## reaction Si2Cl6* → 2 SiCl3* on Si-terminated PtSi(011) (axes b < a < c) precovered with 15.8 Si per nm², cell cross-section 1.58 nm^2
harmonic transition-state theory on rev-vdW-DF2 results
remark: this method missed its lab check on clean surfaces' barriers; the search may have missed a lower arrangement of the layer; DFT didn't follow the whole path; may be too fast, as any rise to the separated fragments isn't counted
log10 of the forward rate constant in s⁻¹ (200 °C): 5.7
log10 of the forward rate constant in s⁻¹ (300 °C): 6.9
log10 of the forward rate constant in s⁻¹ (400 °C): 7.8
log10 of the reaction probability per collision from the gas (300 °C): -5.3